the reaction Mo(CH2CHCH2)Cp(CO)2* → Mo(CH2CHCH2)Cp(CO)* + CO* on Mo(110) precovered with 11.4 H per nm² (in-plane cell area 1.75 nm²) was studied in rev-vdW-DF2 (remark: this method missed its lab check on clean surfaces' barriers; an adsorbed state may be short-lived; no saddle, as the path falls straight to the products), where its E_max(proposed path) − E(adsorbed reactant) equals 0.21 eV. Within r2SCAN+rVV10//rev-vdW-DF2, the reaction Al(C2H5)(Cp)* → Al(C2H5)* + (Cp)* on Al-terminated γ-TiAl(110) (remark: the same calculation in rev-vdW-DF2 missed its lab check; no saddle was found on the path; the slab's lower magnetic state isn't used) is found to have an E_max(proposed path) − E(adsorbed reactant) of 0.16 eV. the reaction Ti(NH)Br4* → Ti(HBr)NBr3* on N/Ti-terminated TiN(100) was studied in optB88-vdW//rev-vdW-DF2 (remark: the same calculation in rev-vdW-DF2 missed its lab check; no saddle was found on the path), where its E_max(proposed path) − E(adsorbed reactant) equals 1.41 eV. Within optB88-vdW//rev-vdW-DF2, the transformation of surface-bound Mo(NH)Cl4 into surface-bound Mo(HCl)NCl3 on the Mo/N-terminated (001) facet of β-phase Mo2N (remark: the same calculation in rev-vdW-DF2 missed its lab check; no saddle was found on the path; the top lies below the separated reactants or products) is found to have an E_max(proposed path) − E(adsorbed reactant) of 1.26 eV. the reaction Al(Me-amd)(CH3)* → Al(CH3)* + Me-amd* on Ru(10-15) (Me-amd: N,N'-dimethylacetamidinate) was studied in rev-vdW-DF2 (remark: this method missed its lab check; no saddle, as the path falls straight to the products), where its E_max(proposed path) − E(adsorbed reactant) equals 0.05 eV. Within RPBE//rev-vdW-DF2, the reaction Pt(CH3)2* → Pt(CH3)* + CH3* on Pt(111) (remark: no saddle, as the path falls straight to the products) is found to have an E_max(proposed path) − E(adsorbed reactant) of 0.61 eV. Si3H8* ⟶ SiH3SiHSiH3* + H* at the Si-terminated (011) facet of IrSi (lattice constants b < a < c) was studied in rev-vdW-DF2 (remark: this method missed its lab check; it probably has a faster way to split; no saddle was found on the path; the top lies below the separated reactants or products), where its E_max(proposed path) − E(adsorbed reactant) equals -0.02 eV and its Ea,app along the proposed path (gas-phase reactant as reference) equals -0.61 eV. the reaction (Cp)* → cyclo[CCHCHCHCH]* + H* on Si-terminated PtSi(011) (axes b < a < c) was studied in optB88-vdW//rev-vdW-DF2 (remark: the same calculation in rev-vdW-DF2 missed its lab check; no saddle, as the path falls straight to the products), where its E_max(proposed path) − E(adsorbed reactant) equals 1.36 eV. Within r2SCAN+rVV10//rev-vdW-DF2, the reaction RhH(PF3)2* → RhH(PF3)* + PF3* on Al/Rh-terminated RhAl(110) (remark: the same calculation in rev-vdW-DF2 missed its lab check; no saddle, as the path falls straight to the products) is found to have an E_max(proposed path) − E(adsorbed reactant) of 0.62 eV. the reaction Mo((CH3)3CN)(N(CH3)2)* → Mo((CH3)3CN)* + N(CH3)2* on Si-terminated hexagonal MoSi2(10-11) was studied in rev-vdW-DF2 (remark: this method missed its lab check; the surface itself rearranges; no saddle, and the path may rise further), where its E_max(proposed path) − E(adsorbed reactant) equals 0.66 eV. decomposition of adsorbed CHCHCCCH to adsorbed CHCHC and adsorbed CHC on Ni/Si-terminated NiSi(111) was studied in optB88-vdW//rev-vdW-DF2 (remark: the same calculation in rev-vdW-DF2 missed its lab check; no saddle was found on the path), where its E_max(proposed path) − E(adsorbed reactant) equals 1.71 eV. the reaction Ir(cyclo[CCH2CH2CHCHCH2CH2CH])(Cp)* → Ir(Cp)* + cyclo[CCH2CH2CHCHCH2CH2CH]* on Ir(111) was studied in r2SCAN+rVV10//rev-vdW-DF2 (remark: the same calculation in rev-vdW-DF2 missed its lab check; no saddle was found on the path), where its E_max(proposed path) − E(adsorbed reactant) equals 1.49 eV. Within optB88-vdW//rev-vdW-DF2, W(CH2)(CH3)5* → W(CH3)5* + CH2* on Si-terminated tetragonal WSi2(112) (remark: the same calculation in rev-vdW-DF2 missed its lab check; the surface itself rearranges; the barrier may be far too high, as the path may not begin at the reactant's lowest pose; no saddle, as the path falls straight to the products) is found to have an E_max(proposed path) − E(adsorbed reactant) of 0.43 eV. the reaction SiHCl* → SiH* + Cl* on Rh(211) was studied in rev-vdW-DF2 (remark: this method missed its lab check; no saddle, as the path falls straight to the products; the top lies below the separated reactants or products), where its E_max(proposed path) − E(adsorbed reactant) equals -0.05 eV. the reaction Ni(acac)2* → Ni(acac)* + acac* on Si-terminated NiSi2(111) (acac: acetylacetonate) was studied in optB88-vdW//rev-vdW-DF2 (remark: the same calculation in rev-vdW-DF2 missed its lab check; no saddle, and the path may rise further), where its E_max(proposed path) − E(adsorbed reactant) equals 0.14 eV and its Ea,app along the proposed path (gas-phase reactant as reference) equals -1.83 eV. the dissociation of adsorbed AlCl2F into adsorbed AlCl2 and F on the Al/Co-terminated CoAl(110) surface was studied in r2SCAN+rVV10//rev-vdW-DF2 (remark: the same calculation in rev-vdW-DF2 missed its lab check; no saddle was found on the path; the slab's lower magnetic state isn't used; the top lies below the separated reactants or products), where its E_max(proposed path) − E(adsorbed reactant) equals 0.50 eV and its Ea,app along the proposed path (gas-phase reactant as reference) equals -1.78 eV. Within RPBE//rev-vdW-DF2, the reaction Si2H6* → 2 SiH3* on Si-terminated C54-TiSi2(111) (remark: no saddle, as the path falls straight to the products; the reactant is unbound in this method, so this means little) is found to have an E_max(proposed path) − E(adsorbed reactant) of 0.58 eV. the formation of W((CH3)3CN)* and (CH3)3CN* from W((CH3)3CN)2* on the W(110) slab was studied in optB88-vdW//rev-vdW-DF2 (remark: the same calculation in rev-vdW-DF2 missed its lab check; no saddle, and the path may rise further), where its E_max(proposed path) − E(adsorbed reactant) equals 0.87 eV. Within rev-vdW-DF2, the reaction Al(C2H5)2Br* → Al(C2H5)2* + Br* on Al/Sc-terminated Al3Sc(111) (remark: this method missed its lab check; an earlier saddle may be higher; no saddle was found on the path; the top lies below the separated reactants or products) is found to have an E_max(proposed path) − E(adsorbed reactant) of -0.05 eV and an Ea,app along the proposed path (gas-phase reactant as reference) of -1.78 eV. Within optB88-vdW//rev-vdW-DF2, the reaction O2* → 2 O* on Ru/Si-terminated CsCl-type RuSi(110) (remark: the same calculation in rev-vdW-DF2 missed its lab check; it probably has a faster way to split; no saddle was found on the path) is found to have an E_max(proposed path) − E(adsorbed reactant) of 0.00 eV and an Ea,app along the proposed path (gas-phase reactant as reference) of -1.65 eV. Within RPBE//rev-vdW-DF2, the decomposition of surface-bound SiI2 to surface-bound SiI and iodine adatom on Cu(111) (remark: no saddle was found on the path) is found to have an E_max(proposed path) − E(adsorbed reactant) of 0.00 eV and an Ea,app along the proposed path (gas-phase reactant as reference) of -1.32 eV. the reaction SiH3F* → SiH2F* + H* on Si-terminated Mo3Si(110) was studied in optB88-vdW//rev-vdW-DF2 (remark: the same calculation in rev-vdW-DF2 missed its lab check; no saddle was found on the path; the top lies below the separated reactants or products), where its E_max(proposed path) − E(adsorbed reactant) equals 0.21 eV and its Ea,app along the proposed path (gas-phase reactant as reference) equals -1.22 eV. the surface reaction SiN(CH3)2_ads → N(CH3)2_ads + Si_ads on CoSi(100) terminated by both Co and Si atoms was studied in optB88-vdW//rev-vdW-DF2 (remark: the same calculation in rev-vdW-DF2 missed its lab check; no saddle was found on the path), where its E_max(proposed path) − E(adsorbed reactant) equals 0.29 eV. Within rev-vdW-DF2, the SiBr* ⟶ Br* + Si* dissociation on the Si-terminated (10-12) facet of NbSi2 (remark: this method missed its lab check; no saddle, as the path falls straight to the products) is found to have an E_max(proposed path) − E(adsorbed reactant) of 0.52 eV.